Computed values

1. NH₂/NH-terminated amorphous Si₃N₄ (4.3 NH₂/nm², 4.3 NH/nm²), bis(ethylcyclopentadienyl)ruthenium adsorbed on a full inhibitor layer of pinacolborane (bound by HBpin + H* → BC6H12O2* + H2; 1.7 per nm²), lateral cell area: 1.16 nm²: rev-vdW-DF2//r2SCAN+rVV10 (remark: not checked against measurements; one patch of a glass that a learned potential made; the slab has a lower form) molecular adsorption energy, E(surface + molecule) − E(surface) − E(molecule) -0.65 eV